DFT results

Calculations on a 2D slab of Bi4Te3S3 with PBE+rVV10L (remark: doubtful: it includes the strain energy of another functional's geometry) yield a mixing energy relative to isostructural Bi2Te3 and Bi2S3 sheets of 41.91 meV atom⁻¹.